DFT results

| Crystal | Space group | Theory | ΔHf [eV per atom] |
|---|---|---|---|
| iridium tin sulfide Ir3Sn2S2 | R-3m | PW91 | -0.25 |